Calculated properties

Within DFT (LDA), VTa2MoSi8 [No. 123] is found to have a ρ_calc of 7.543 g/cm3, a ⟨dNN⟩ of 2.573 Å, an a of 3.188 Å, a lattice parameter c of 15.89 Å and a ⟨d⟩ from the Ta site to its 10 NNs of 2.658 Å. BaPbTi2O6 [Pmm2] was studied in DFT-PBE, where its ρ_calc equals 6.346 g/cm3, its ⟨dNN⟩ equals 2.026 Å, its a equals 3.907 Å, its lattice constant b equals 7.800 Å, its lattice parameter c equals 4.605 Å and its ⟨d⟩ from the Ba site to its 8 NNs equals 2.794 Å. Within DFT-r2SCAN, NbZrO4 [No. 31] is found to have a ρ_calc of 5.538 g/cm3, a ⟨dNN⟩ of 2.041 Å, an a of 3.134 Å, a lattice constant b of 9.726 Å, a lattice parameter c of 4.882 Å and a ⟨d⟩ from the Nb site to its 6 NNs of 2.066 Å. Cs2AgInI6 [Fm-3m] was studied in DFT-r2SCAN, where its ρ_calc equals 4.920 g/cm3, its ⟨dNN⟩ equals 3.206 Å, its a equals 11.91 Å and its ⟨d⟩ from the I site to its 2 NNs equals 2.976 Å. MgNiTe2 [P-4m2] was studied in DFT-PBEsol, where its ρ_calc equals 5.119 g/cm3, its ⟨dNN⟩ equals 2.547 Å, its a equals 4.361 Å, its lattice parameter c equals 5.768 Å and its ⟨d⟩ from the Ni site to its 4 NNs equals 2.468 Å. B2NSb [No. 156] was studied in DFT-PBE, where its ρ_calc equals 5.343 g/cm3, its ⟨dNN⟩ equals 1.795 Å, its a equals 3.228 Å, its lattice parameter c equals 5.420 Å and its ⟨d⟩ from the Sb site to its 4 NNs equals 2.202 Å. Within DFT-PBEsol, Cd2SeTe [R3m] is found to have a ρ_calc of 5.801 g/cm3, a ⟨dNN⟩ of 2.674 Å, an a of 4.437 Å, a lattice parameter c of 21.73 Å and a minimum Cd–neighbor distance d_min of 2.626 Å. Within DFT-r2SCAN, In2AlN3 [No. 44] is found to have a ρ_calc of 6.046 g/cm3, a ⟨dNN⟩ of 1.981 Å, an a of 3.360 Å, a lattice constant b of 10.17 Å, a lattice parameter c of 4.800 Å and a ⟨d⟩ from the N site to its 4 NNs of 2.077 Å. Within PBE+D3(BJ), TiZr2S4Se2 [No. 164] is found to have a ρ_calc of 4.480 g/cm3, a ⟨dNN⟩ of 2.538 Å, an a of 3.583 Å, a lattice parameter c of 17.22 Å and a ⟨d⟩ from the Zr site to its 6 NNs of 2.599 Å. Within DFT-PBEsol, Cu2InAlTe4 [No. 82] is found to have a ρ_calc of 5.727 g/cm3, a ⟨dNN⟩ of 2.597 Å, an a of 6.094 Å, a lattice parameter c of 12.17 Å and a ⟨d⟩ from the Te site to its 4 NNs of 2.641 Å. Within DFT-PBE, La2CdS4 [I-42d] is found to have a ρ_calc of 5.138 g/cm3, a ⟨dNN⟩ of 2.752 Å, an a of 8.625 Å, a lattice parameter c of 9.010 Å and a ⟨d⟩ from the S site to its 4 NNs of 2.871 Å. In the lab, La2CdS4 (Th3P4 type, I-43d) shows a density of 5.19 g/cm³ (X-ray density). Ti3B2Si [P63/mmc] was studied in DFT-PBE, where its ρ_calc equals 4.066 g/cm3, its ⟨dNN⟩ equals 2.298 Å, its a equals 3.147 Å, its lattice parameter c equals 18.41 Å and its ⟨d⟩ from the B site to its 6 NNs equals 2.234 Å.